Cd₃Pb (No. 221) was studied in WC (remark: doubtful: it includes the strain energy of another functional's geometry), where its mixing energy relative to Pb and Cd in the Fm-3m structure equals 50.25 meV/atom.